Computed values

CoTaSi (space group F4̄3m) by WC (remark: without LO-TO splitting) -> highest zone-center phonon 350 cm⁻¹